According to HSE06 ΔSCF on r2SCAN+rVV10 geometries, an N atom (in C7H12NZr; bonded to 2 C and Zr, and to Zr of the surface) of the adsorbed product of the step O-Zr(C5H5)(NMe2)2* → O-ZrH(C5H5)(NMe2)* + MeN=CH2 (earlier: ZrCp(NMe2)3 binds at O-H and loses NMe2 as HNMe2) on surface-hydroxylated m-ZrO<sub>2</sub>(-111) (4.5 OH_br/nm²) (adsorption density 0.75 nm⁻²) (remark: its lab check passed, but had no case like this; the product may have lower forms) has a N 1s BE (vs. E<sub>vac</sub> of the adsorbate-free surface, one-point calibration to experiment) of 402.65 eV. At the binary-encounter-Bethe (BEB) theory on G0W0 levels//ωB97X-D3(BJ) level, gaseous Mn(iPr-amd)2 (name: bis(N,N'-diisopropylacetamidinato)manganese) (remark: not checked against measurements) shows an electron-impact ionisation rate coefficient for Maxwellian electrons at kT = 2 eV of 2.2e-15 m³/s, an electron-impact ionisation rate coefficient for Maxwellian electrons at kT = 3 eV of 1.4e-14 m³/s, an electron-impact ionisation rate coefficient for Maxwellian electrons at kT = 5 eV of 8.4e-14 m³/s and an electron-impact ionisation rate coefficient for Maxwellian electrons at kT = 10 eV of 4.2e-13 m³/s. According to binary-encounter-Bethe (BEB) theory on G0W0 levels//ωB97X-D3(BJ), gaseous Mo(CO)2(NH3) (name: amminedicarbonylmolybdenum) (remark: not checked against measurements; a ground state's spin is unsure) has a 8 eV total electron ionisation (EI) cross-section of 0.995 Å², a 10 eV total electron ionisation (EI) cross-section of 2.48 Å², a 12 eV total electron ionisation (EI) cross-section of 3.73 Å², a 15 eV total electron ionisation (EI) cross-section of 5.80 Å², a 20 eV total electron ionisation (EI) cross-section of 9.39 Å² and a 30 eV total electron ionisation (EI) cross-section of 14.2 Å². At the TASK level, an O vacancy near the interface of a-Al<sub>2</sub>O<sub>3</sub> on ML MoS<sub>2</sub> (a-Al<sub>2</sub>O<sub>3</sub> side, 6.2 Å from interface 1, site with 3 Al nearest neighbors) (remark: one site in one model; one charge is only metastable; a nearby site is lower; a lower state of another sort isn't counted; includes a wider rearrangement of the stack; not converged with the cell's size; a lower structure may be missing; the same calculation in HSE06 missed its lab check) shows an ε(+2/+1) − E<sub>VBM</sub> (monolayer MoS<sub>2</sub>) of 4.12 eV and an ε(+2/0) − E<sub>VBM</sub> (monolayer MoS<sub>2</sub>) of 3.29 eV.